Within r2SCAN, TlNbOCl4 in Pbca is found to have a r2SCAN gap without the coupling of 2.30 eV.